formula	symmetry	system	theory	remark	result
InGa4As5	I-4m2	-	SevenNet-l3i5 (machine-learned potential)	-	cell volume per atom 25 Å3/atom
GeSi2	P3m1	-	LDA	-	computed energy gap 0.5 eV
Al2PAs	R3m	+3% biaxial strain in the (0001) plane	GW (G₀W₀@PBE)	-	computed direct gap E_g,dir 2.441 eV
1T-TaSe2	-	-	r2SCAN+rVV10	-	minimum optical phonon frequency ω_min at the Γ point (imaginary modes negative) 149.6 cm⁻¹
YAl3N4	Cmmm	-	r2SCAN	-	formation energy per atom -1.3 eV/atom
HfVTi2O8	Cmmm	-0.8% [100] uniaxial strain	vdW-DF-C09	doubtful	DOS near E_F (about ±0.4 eV) 0.273 states/eV per atom; spin polarization near E_F 91.15 %
SnPb3CGe3	Cm	-	PBE	doubtful	DOS near E_F (about ±0.2 eV) 0.157 states/eV per atom
InGaAlN3	Cm	+1% [100] uniaxial strain	PBE	-	total energy per atom referenced to zero strain 0.827 meV per atom; uniaxial normal stress (compression negative) 2.179 GPa